Computed values

Ni₂Si (Pnma), element: Ni; DFT (r2SCAN); average screening-induced shift of the nickel 2p3/2 level: -0.07 eV